r2SCAN+rVV10 predicts that the reaction Te-O + NH3 → Te-NH2 + H-O of one molecule with one Te-O bond in a-TeO2 (one typical site, d(Te–O) = 1.99 Å, ∠Te–O–Te = 123°, attacked Te coordination 4 O, leaving O coordination 2 Te, molecule not yet present) (remark: a learned potential made the glass) has a net Bader charge of the tellurium atom under attack of 2.26 e and a partial charge (Bader) on the leaving O of -1.19 e.